First-principles data

rhombohedral RhLaBa₂ in R3m, no. 160
functional: r2SCAN meta-GGA
wavelength (dip in reflectance): 480 nm
reflectance (dip in reflectance): 42 %

orthorhombic Zn₂Cu₂Ti in Immm, no. 71
functional: r2SCAN meta-GGA
field gradient Vzz (Ti): -5.78 ×10²¹ V/m²
field gradient's asymmetry (Ti): 0.30
quadrupole coupling size (Ti): 34.5 MHz
highest NQR line (Ti): 7.33 MHz
field gradient Vzz (Cu): 0.91 ×10²¹ V/m²
field gradient's asymmetry (Cu): 0.26

TiNi3Ge2 in P63/mmc
functional: r2SCAN meta-GGA
volume: 12.6 Å³ per atom

C9H15NO7 in Cc
functional: r²SCAN+rVV10 shifted to the HSE06 gap
refractive index at long wavelengths: 1.60
electronic permittivity: 2.55
refractive index at 589 nm: 1.61
birefringence at long wavelengths: 0.099
birefringence at 589 nm: 0.104
Abbe number: 65

orthorhombic Rh₂Ni in Immm, no. 71
functional: r2SCAN meta-GGA
magnetisation: 0.51 T
spin polarisation at Fermi level: 21 %

orthorhombic Ti₄CSb₂ in Pbam, no. 55
functional: r2SCAN meta-GGA
mean Bader basin volume (Ti): 11.5 Å³
mean Bader basin volume (C): 15.3 Å³
mean Bader basin volume (Sb): 29.6 Å³

KV3Si2O9 in P63/mmc
functional: r²SCAN+U
volume: 12.7 Å³ per atom

orthorhombic InCo₅Sc₁₂ in Immm, no. 71
functional: r2SCAN meta-GGA
field gradient Vzz (In): 4.58 ×10²¹ V/m²
field gradient's asymmetry (In): 0.85
quadrupole coupling size (In): 85.5 MHz
highest NQR line (In): 13.4 MHz

Nb2V4Co3N3 in C2/c
functional: r2SCAN meta-GGA
electrons per atom (filled shells, N 2p): 4.1
band centre from the Fermi level (filled shells, N 2p): -6.25 eV

monoclinic Ga₂Ba₂Ge₂P in C2/m, no. 12
functional: r2SCAN meta-GGA
interband ε2 (0.5 eV): 12
interband ε2 (0.75 eV): 18
interband ε2 (1 eV): 20
interband ε2 (1.25 eV): 20
interband ε2 (1.5 eV): 17
interband ε2 (2 eV): 19

ZrBeCd in Cmcm
functional: r2SCAN meta-GGA
permittivity at 633 nm (ε1): 3.3
permittivity at 633 nm (ε2): 36

tetragonal Au₂ScLa₂ in P4/mbm, no. 127
functional: r2SCAN meta-GGA
resistivity times mean free path along worst axis: 20.4 ×10⁻¹⁶ Ω m²
spin polarisation of current: 2 %